Simulation summary

When initially bare anatase TiO2(101), after adsorbing 0.9 HBr per nm² (1.16 nm² cell) is calculated with r2SCAN+rVV10 (remark: from a provisional projection), the mean Br-Ti ICOHP (added Br bonded to 1 Ti) is -3.50 eV and the mean Br-Ti bond order ICOBI (added Br bonded to 1 Ti) is 0.79.